Calculated properties

HSE06+D3(BJ)//r²SCAN+rVV10 run on 6-atom tungsten cluster on the bare (0001) face of β-Si3N4, minimum-energy configuration found, non-reacted with the surface (remark: the same calculation in r2SCAN+rVV10 missed its lab check; rests on an intact structure that is metastable against reacting with the surface; the program warned about an electronic state; the surface is metastable, as it has a lower form) finished: E_b = [n E_adatom/slab − E_cluster/slab − (n − 1) E_slab]/n = -0.34 eV, mean adsorption energy per atom relative to free atoms (positive = exothermic) = 6.51 eV, reaction energy for dissociation into adsorbed fragments of 4 and 2 atoms = -0.73 eV
HSE06 (partly with r²SCAN force constants) + T-matrix and Boltzmann transport run on cubic BN, carbon incorporated on the nitrogen sublattice, defect charge -1, concentration 1e20 cm⁻³, carrier-phonon scattering not included (remark: the same calculation in r2SCAN missed its lab check on dopants that give free carriers; the defect's scattering is probably a little low) finished: mean phonon relaxation rate due to defect scattering at 3 THz = 0.0014 ns⁻¹, mean phonon relaxation rate due to defect scattering at 4 THz = 0.0049 ns⁻¹, mean phonon relaxation rate due to defect scattering at 6 THz = 0.028 ns⁻¹, mean phonon relaxation rate due to defect scattering at 8 THz = 0.092 ns⁻¹, mean phonon relaxation rate due to defect scattering at 12 THz = 0.39 ns⁻¹, mean phonon relaxation rate due to defect scattering at 16 THz = 1.4 ns⁻¹
r²SCAN with semicore states run on a-GaZnO (Ga:Zn = 1:2), Ga atom (bonded to 4 O at 1.82 to 1.90 Å), quenched structure 1, no defects (remark: such values missed their lab check; a learned potential made the glass) finished: ⁷¹Ga C_Q = -10.8 MHz
harmonic transition-state theory on optB88-vdW//rev-vdW-DF2 run on the reaction Mo((CH3)3CN)2(N(CH3)2)2* → Mo(CH3C(CH2)(CH3)N)((CH3)3CN)(N(CH3)2)2* + H* on Mo(110) precovered with 3.4 N(CH3)2 per nm², 1.75 nm² cell (remark: the same calculation in rev-vdW-DF2 missed its lab check on clean surfaces' barriers; the layer rearranges into a higher form than its reference, and a lower one may exist; may be too fast, as any rise to the separated fragments isn't counted) finished: log10 k_f(200 °C) in s⁻¹ = -5.7, log10 k_f(300 °C) in s⁻¹ = -3.9, log10 k_f(400 °C) in s⁻¹ = -2.6, decadic logarithm of the reactive sticking coefficient at 300 °C in the absence of blocking by the layer = -15.5
TASK on r²SCAN+rVV10 geometries run on MFM capacitor at 0 V (ferroelectric: tetragonal P4mm PbTiO3 (001), both electrodes: Pt (001)), t_FE = 17 cation layers, TiO2-terminated, film strain ε_xx = ε_yy = -3%, FCC Pt strained to the FE lattice, sharp interfaces, single domain (remark: the same calculation in r2SCAN+rVV10 missed its lab check; includes any change in the interface's bonding) finished: n-type SBH difference between polarization states (away from minus toward the electrode) = -0.12 eV
rev-vdW-DF2//r²SCAN+rVV10 run on amorphous SiO2 with 4.1 OH per nm², reaction O-H* + CoCp2 → O-Co(C5H5)* + CpH (CoCp2 = bis(cyclopentadienyl)cobalt) at a full inhibitor layer of acetic acid (bound by AcOH + OH* → C2H3O2* + H2O; 3.4 per nm²), less one molecule per cell,, 1.45 nm² cell (remark: not checked against measurements; one patch of a glass that a learned potential made; the slab has a lower form) finished: apparent barrier (transition state vs. separated reactants) = 1.07 eV, activation barrier from the adsorbed state = 1.64 eV, TS energy on the inhibited surface relative to that on the uninhibited surface, each at its best site = 1.12 eV, E(adsorbed products) − E(separated reactants) = 0.13 eV
rev-vdW-DF2 run on W3 cluster adsorbed on clean GaN(10-10), unreacted adsorbed state (remark: the same calculation in r2SCAN+rVV10 missed its lab check) finished: energy of the heaped or upright form less the flat-lying form = 1.00 eV
B3LYP-D4/C-PCM with 12 explicit outer waters run on [Fe(C6H5O2)(H2O)4]²⁺(aq), octahedral, sextet, ligand bound by 1 phenolic O and 1 phenolic OH, protonated at coordinated phenolic O; ligand, in any protonation state: catecholate (remark: a ligand is largely a radical, so the oxidation state is only formal) finished: mean bond length from Fe to the ligand's phenolic O = 1.975 Å, mean bond length from Fe to the ligand's phenolic OH = 2.134 Å, average Fe–O_w bond distance = 2.119 Å, count of donated hydrogen bonds to outer-sphere water = 9, number of hydrogen bonds accepted from outer-sphere water molecules = 4